Calculated properties

Compound	Theory	Remark	Result
PdCoO2 (01-15) grown on LaRh (010)	r2SCAN+rVV10	-	interface separation energy 2.91 J m⁻²; minimum atom–atom distance between film and substrate 1.96 angstrom; contact potential difference Φ(PdCoO2) − Φ(LaRh) 1.50 eV
In0.875Ga0.125As0.375Sb0.625/InAs1−xSbx (x = 0.5) heterojunction, (001) orientation, at the in-plane lattice constant of InP0.3125Sb0.6875	HSE06 + spin-orbit coupling	a layer has next to no gap	barrier height for electrons going from In0.875Ga0.125As0.375Sb0.625 to InAs0.5Sb0.5 0.003 eV; barrier height for holes going from In0.875Ga0.125As0.375Sb0.625 to InAs0.5Sb0.5 0.074 eV; calculated Eg(In0.875Ga0.125As0.375Sb0.625) -0.035 eV; calculated Eg(InAs0.5Sb0.5) 0.042 eV
BeTe (110)/AlInP2 (100) [zincblende (110)] heterointerface, lattice match 2	r2SCAN+rVV10 with HSE06 band edges	not checked against measurements	barrier height for holes going from BeTe to AlInP2 0.38 eV; barrier height for electrons going from AlInP2 to BeTe 0.57 eV
R3c BaB2O4(11-20) on R-3m Bi2Te2S(0001)	r2SCAN+rVV10 with HSE06 band edges	-	barrier height for holes going from BaB2O4 to Bi2Te2S -1.99 eV
a-Hf0.5Zr0.5O1.45N0.36 in contact with Si	r2SCAN	a learned potential made the glass; this method failed its lab check	insulator density 7.375 g/cm3; insulator's high-frequency relative permittivity ε∞ 5.034
CdSnP2 (100)/Sr3Sn2O7 (100) heterointerface	r2SCAN+rVV10 with HSE06 band edges	-	barrier height for holes going from CdSnP2 to Sr3Sn2O7 3.24 eV; barrier height for electrons going from Sr3Sn2O7 to CdSnP2 0.31 eV
NiAl (110) on top of AlF3 (01−12)	r2SCAN+rVV10	this method failed a lab check: a work of adhesion's change between two substrates	work of interfacial separation per unit area 0.41 J m⁻²; effective work of adhesion min(W_sep, 2γ_metal) 0.41 J m⁻²; wetting angle θ 143 °
PtGe2 (010) grown on InGaZnO4 (11-20)	r2SCAN+rVV10	-	minimum atom–atom distance between film and substrate 1.85 angstrom; interfacial dipole 0.53 eV
Cr2AlC (10-10) grown on ZnGeAs2 (101)	r2SCAN+rVV10	-	minimum atom–atom distance between film and substrate 2.09 angstrom; interfacial dipole -0.17 eV
Fm-3m Rh2P(100) on F-43m InP(100)	r2SCAN+rVV10	-	minimum atom–atom distance between film and substrate 2.21 angstrom
Fm-3m PbSe(100) on Fd-3m MgRh2O4(100)	r2SCAN+rVV10 with HSE06 band edges	-	barrier height for holes going from PbSe to MgRh2O4 0.86 eV
K (110) deposited on AlSb (110)	r2SCAN+rVV10 with HSE06 band edges	this method failed a lab check: a barrier's change between two metals on one substrate	n-type Schottky barrier height 1.05 eV; p-type Schottky barrier height 0.50 eV
Nb3Si2 (110) grown on V2O5 (001)	r2SCAN+rVV10	-	minimum atom–atom distance between film and substrate 1.65 angstrom; interfacial dipole -2.57 eV
Ti3AlC2 (0001) deposited on Tm2O2S (0001)	r2SCAN+rVV10 with HSE06 band edges	this method failed a lab check: a barrier's change between two metals on one substrate; 4f levels left out	n-type Schottky barrier height 0.43 eV; p-type Schottky barrier height 3.70 eV
P-6m2 InSe(0001) on Pnma GeS(001)	r2SCAN+rVV10	-	interface separation energy 0.20 J m⁻²; minimum atom–atom distance between film and substrate 3.30 angstrom; interfacial dipole 0.01 eV
a-Ca2Nb2O7 in contact with Si	r2SCAN with hybrid band edges	a learned potential made the glass; this method failed its lab check	conduction band offset (CBO, Ca2Nb2O7 relative to Si) 1.022 eV; valence band offset (VBO, hole barrier) 3.863 eV